Simulation summary

Task: estimate the r²SCAN+rVV10 result for the reaction SiH2* → SiH* + H* (decomposition of an adsorbed fragment; the group's H moves to a surface Si atom that is bonded to its site) bridging neighbouring atoms of two dimers in one row (Si and Ge) on clean Si(001)-(2×1) apart from the reaction site (2.36 nm² supercell) (remark: not checked against measurements; a state with two lone dangling bonds may have a lower, spin-polarized form).
Answer: ΔE_rxn 0.16 eV